Cu [No. 225], Ag-O pair (Ag on Cu's site and interstitial O), 4.03 Å pair in a 108-site cell, 1 host atom common to both first shells, O–Cu coordination number 6 by RPBE on rescaled r²SCAN geometries (remark: not checked against measurements) => binding energy E$_b$ (positive values indicate an attractive interaction) 0.007 eV
CsCl-type NiAl with its (110) face coated by a thin layer of melt-quenched SiO$_2$, layer atom density 39 per nm², sample mean (N = 2), simulation cell area 93 Å² by r2SCAN (remark: a learned potential made the layer) => average Al-O bonding distance, added atoms to substrate atoms 1.85 Å, average Ni-O bonding distance, added atoms to substrate atoms 2.10 Å, average Ni-Si bonding distance, added atoms to substrate atoms 2.52 Å
a Si dangling bond (backed by two C and one N) near the interface of nitrided SiO2 on 4H-SiC(11-20), 0.6 Å into the 4H-SiC from interface 1, total charge 0, reaction: Si-H → H in one of that atom's back bonds by HISS (remark: one path at one site in one model; the bonds that change differ from those named; the same calculation in HSE06 missed its lab check) => activation energy of the forward reaction 3.49 eV, reverse activation energy 0.69 eV, reaction energy, ΔE 2.80 eV
H/Si(110) (H-capped everywhere but the reacting site), band of the bend of SiH bonded to Ge and two Si (2 modes per cell) at the reacting site before the step SiH2Cl2(g) → SiH2Cl* + Cl* (at two bonded surface atoms (bare Ge and bare Ge)), cell area 1.3 nm² by r²SCAN+rVV10 => lowest harmonic frequency in the band 609 cm-1, upper end of the band's harmonic frequency range 642 cm-1
gas-phase dissociative electron attachment e⁻ + SiMe2(OEt)2 → SiMe(OEt)2⁻ + CH3 by B2GP-PLYP-D3(BJ)//ωB97X-D3(BJ) (remark: not checked against measurements) => thermodynamic threshold (T = 0 K) 2.91 eV
the reaction CH3CH* → CH3* + CH* on Al/Sc-terminated Al3Sc(111) by r²SCAN+rVV10//rev-vdW-DF2 (remark: the same calculation in rev-vdW-DF2 missed its lab check) => E$_a$ from the adsorbed reactant 1.99 eV
organosilicate glass (SiCOH) with one methyl group to each Si by r²SCAN+rVV10 (remark: the glass is a bond-switching model) => mass density 1.50 g/cc
SiI$_2$OCH$_3$(ads) → SiIOCH$_3$(ads) + I(ads) on Si-terminated NbSi$_2$(10-12) by harmonic transition-state theory on RPBE//rev-vdW-DF2 (remark: the surface itself rearranges) => log10 of the reverse rate coefficient in s⁻¹ per surface site at 300 °C, for unit coverages of the reacting species 9.1
pair of neutral O and Ru atoms in vacuum, lowest-lying state found, classical elastic scattering, repulsive part of the interaction, vs. relative kinetic energy by scalar-relativistic ωB97M-V (remark: not checked against measurements) => momentum-transfer cross section at 100 eV 2.44 Å², momentum-transfer cross section at 300 eV 1.54 Å², momentum-transfer cross section at 1000 eV 0.809 Å², momentum-transfer cross section at 3000 eV 0.368 Å²
gas-phase dissociative ionization e⁻ + Pd(acac) → Pd + acac⁺ (rearranged) + 2 e⁻, acac: acetylacetonato by PBE0-D3(BJ)//ωB97X-D3(BJ) (remark: not checked against measurements) => thermodynamic threshold (T = 0 K) 10.99 eV
amorphous InGaZnO_x (In/Ga/Zn molar ratio 4/2/3), O atom (bonded to 2 Ga and 1 Zn; 2.55 Å from the defect) at interstitial H (charge +1; as a hydroxyl; nearest metals In at 2.7 Å, Ga at 2.7 Å, In at 2.8 Å, In at 2.8 Å and Ga at 3.2 Å) by HSE06 on r²SCAN geometries (remark: such values missed their lab check; a learned potential made the glass) => ¹⁷O quadrupole coupling C_Q (eQV_zz/h) 3.78 MHz
LaB6 [Pm-3m], r2SCAN structure by HSE06 + Boltzmann transport with a constant mean free path (remark: the same calculation in r2SCAN missed its lab check) => low-field Hall coefficient R$_0$ at T = 295 K -4.33 ×10⁻¹⁰ m³/C
clean Ru(0001) surface, O atom (in O2Ru; bonded to Ru, and to Ru of the surface) of reacted RuO4 (split into O2Ru (on Ru) and 2 × O (on Ru)), adsorbed at an areal density of 0.99/nm² by PBEsol ΔSCF on r²SCAN+rVV10 geometries (remark: not checked against measurements; other products may be lower) => O 1s binding energy shift relative to O bonded to Ru in gas-phase RuO$_4$ (work function of the adsorbate-free surface added) -4.33 eV
silyl-transfer reaction TaF$_5$ + SiHCl$_3$ → Ta(SiCl$_3$)F$_4$ + HF in the gas phase by transition-state theory with Eckart tunneling on r²SCAN-D4//ωB97X-D3(BJ) (remark: not checked against measurements) => log₁₀[k$_∞$(100 °C)/(cm³ molec⁻¹ s⁻¹)] -37.8, log₁₀[k$_∞$(200 °C)/(cm³ molec⁻¹ s⁻¹)] -33.0, log₁₀[k$_∞$(300 °C)/(cm³ molec⁻¹ s⁻¹)] -29.8, log₁₀[k$_∞$(400 °C)/(cm³ molec⁻¹ s⁻¹)] -27.5
gaseous ZnEtCl, name: chloro(ethyl)zinc by ωB97M-V//ωB97X-D3(BJ) => first vertical ionization energy 10.22 eV
gas-phase electron–NbCl$_3$ collision process yielding the NbCl$_2$⁺ fragment ion, a neutral Cl atom and 2 free electrons by B2GP-PLYP-D3(BJ)//ωB97X-D3(BJ) (remark: not checked against measurements) => thermodynamic threshold (T = 0 K) 12.34 eV
wurtzite AlN doped with 25% Sc on the cation sites, (0001) film, equibiaxial strain -2%, one SQS realization, cell contents Al$_{36}$Sc$_{12}$N$_{48}$ by LDA (remark: the same calculation in r2SCAN+rVV10 missed its lab check) => ion-clamped dielectric constant perpendicular to c 5.12, ε$_∞$ parallel to c 5.37
bare a-InGaZnO$_4$, Si atom (bonded to 3 H and N, and to O of the surface) of intact adsorbed SiH3(NMe2), adsorbed at an areal density of 0.86/nm² by HSE06 ΔSCF on r²SCAN+rVV10 geometries (remark: not checked against measurements; one small patch, and a learned potential made the glass; at best metastable, as a reacted form is lower) => core-level Si 2p3/2 binding-energy shift (relative to Si bonded to 3 H and N in gaseous SiH3(NMe2)) 0.11 eV
InP [No. 216], interstitial Cu at the antiphase boundary on (110), after shear displacement parallel to the boundary plane, starting from the ideal structure, defect charge q = +1 by r2SCAN => Bader charge on Cu at the most stable fault site 0.24 e, nearest-neighbor distance of Cu at the most stable fault site 2.399 Å, Bader charge on Cu in the bulk-like region far from the fault 0.27 e, nearest-neighbor distance of Cu far from the fault 2.367 Å
gas-phase reaction SiH3OCH(CH3)2 → SiHOCH(CH3)2 + H2 by transition-state theory on PBE0-D3(BJ) with Lindemann falloff (remark: the same calculation in ωB97M-V missed its lab check on main-group rates) => log10 of the rate coefficient in s⁻¹ at 300 °C with N$_2$ as bath gas at 100 Pa -9.8
alpha-Al$_2$O$_3$ [No. 167], Hf-for-Al substitution, charge 0, spin 1/2, about C3 symmetry, nucleus: Al with 6 O at 1.84 to 1.97 Å, 3.62 Å from the atom with the most spin, mean of 3 alike by HSE06 (remark: the isotropic part lacks core polarization) => a$_{iso}$(²⁷Al) 2.65 MHz, axial part b of the aluminum-27 hyperfine interaction (A∥ = A$_{iso}$ + 2b) 0.30 MHz
solution-phase reaction H$_2$O + SiCl(OH)$_2$(NHSiH$_3$) → SiH$_3$(NH$_2$) + SiCl(OH)$_3$ (solvent: water), 1 molar in pure water, molecules treated as undissociated, explicit solvent omitted by ωB97M-V/SMD//B3LYP-D4 (remark: checked against only a few measurements) => reaction Gibbs energy Δ$_r$G at 25 °C -34.1 kJ mol⁻¹, reaction energy (electronic, no ZPE or thermal corrections) -19.5 kJ mol⁻¹
polar orthorhombic (Pca21) Hf$_{0.5}$Zr$_{0.5}$O$_2$ with Sm on 18.8% of the cation sites and compensating vacancies on 4.69% of the O sites, zero stress, single Hf$_{13}$Zr$_{13}$Sm$_6$O$_{61}$ SQS, single domain, axis 1 ∥ long axis, axis 3 ∥ P (fluorite reference) by PBEsol (remark: not checked against measurements; the polar phase is strongly distorted; a more distorted form of the stress-free polar phase is lower) => elastic tensor component C$_{11}$ 304 GPa, elastic tensor component C$_{22}$ 352 GPa, elastic tensor component C$_{33}$ 341 GPa, elastic tensor component C$_{23}$ 130 GPa, elastic tensor component C$_{13}$ 109 GPa, elastic tensor component C$_{12}$ 131 GPa
the gas-phase dissociative ionization e⁻ + NbCl5(AsH3) → NbCl4(AsH3) + Cl⁺ + 2 e⁻ by PBE0-D3(BJ)//ωB97X-D3(BJ) (remark: not checked against measurements) => thermodynamic threshold (T = 0 K) 15.89 eV
α-AlF$_3$(11-20) surface, reaction Al(acac)3* → Al vacancy + Al(acac)3(g) at a top Al atom (originally bonded to 5 F), 1.39 nm² surface cell by ωB97M-V//r²SCAN+rVV10 (remark: not checked against measurements; a state may be metastable) => desorption energy of the etching product 4.58 eV
bare Ru(0001) as against amorphous SiO$_2$ with 4.1 × 10¹⁴ OH/cm², initial uptake of tricarbonyl(trimethylenemethane)ruthenium after the inhibitor iodoethane (100 Pa; a full layer wherever it stays), under 10 Pa of precursor by transition-state theory on r²SCAN+rVV10 (no better than guessing on published processes) (remark: this method missed its lab check on sticking probabilities; first steps on ideal surfaces, not a film's selectivity; one patch of a glass that a learned potential made; the limits are for a further step that takes 1 s or no time; the reference surface relaxed to a lower form; the slab has a lower form; this approach missed its lab check on selectivity; uptake on Ru(0001) is rough) => minimum log10 ratio of the uptake rate on Ru(0001) to that on SiO$_2$ at 250 °C -3.1, minimum log10 ratio of the uptake rate on Ru(0001) to that on SiO$_2$ at 350 °C -2.4, log10(uptake rate on Ru(0001) / uptake rate on SiO$_2$) at 250 °C, upper limit -1.6, log10(uptake rate on Ru(0001) / uptake rate on SiO$_2$) at 350 °C, upper limit 0.9
α-quartz SiO$_2$, pair made of a N-for-O substitution and a N-for-O substitution, charge -1, spin 1/2, about C1 symmetry, nucleus: N with 2 Si at 1.67 Å, part of the defect and with the most spin by DD-PBE0 on HSE06 geometries (remark: HSE06, which gave the structure, may spread the hole too far) => isotropic ¹⁴N hfcc 21.9 MHz, ¹⁴N dipolar HFCC A$_{dip}$ (A∥ = A$_{iso}$ + 2A_dip) 31.8 MHz, C$_Q$(¹⁴N) 4.36 MHz, atomic spin population (Voronoi partitioning) 0.664 electrons
the gas-phase insertion MoOCl3 + SiH2 → MoO(SiH2Cl)Cl2 by ωB97X-D3(BJ) => ΔS of reaction at 1 bar and 298 K -156.3 J/(mol K), ΣZPE(products) − ΣZPE(reactants) 17.0 kJ mol⁻¹
a-Hf$_2$Si$_2$O$_5$N$_2$, reaction Si-N + H2O → Si-OH + H-N of one molecule with one Si-N bond, at one 1.69 Å bond picked as typical, with the attacked Si bonded to 3 O and 1 N, and the leaving N to 2 Si and 1 Hf at angles of 121° and 139° to the bond by PBE0-D3(BJ) on r²SCAN+rVV10 geometries (remark: barely checked against measurements; a learned potential made the glass; other bonds change too; probably about 0.2 eV too low, to judge by coupled cluster on molecules; the search is unsure in glasses with a metal; includes the molecule's move from another atom, where it may react more easily; the attacked bond doesn't fully break) => E$_a$ (from the molecule's lowest state next to the bond) 2.37 eV
bare W(110), full inhibitor layer of pinacolborane (bound by HBpin → BC6H12O2* + ½ H2), 1.48 nm² cell, 2.7 molecules per nm² by r²SCAN+rVV10 (remark: this method missed its lab check on layers' densities and losses; this form may be reached only by further steps) => reaction energy per molecule, averaged over the layer -1.97 eV, reaction energy of putting back the most weakly held molecule -1.52 eV
rutile GeO$_2$ [No. 136], C-for-O substitution, 1 × 10²⁰ neutral defects per cubic centimeter by r²SCAN + T-matrix and Boltzmann transport (remark: this method missed its lab check; the change in the bonds probably reaches beyond the atoms calculated) => κ$_L$ (⊥ c, 300 K) 38.6 W/mK, c-axis lattice thermal conductivity κ$_L$ at room temperature 61.8 W/mK
HfZrO$_4$ [No. 65], As-for-O substitution, site 4g, first coordination shell of 1 Hf and 2 Zr, d$_{avg}$ = 2.10 Å by G₀W₀@r²SCAN + r²SCAN relaxation energies (remark: an unsure finite-size correction; the host's gap may be too narrow; not converged with the cell's size; not checked against measurements) => charge-state transition level (5+/3+) referenced to the VBM 2.75 eV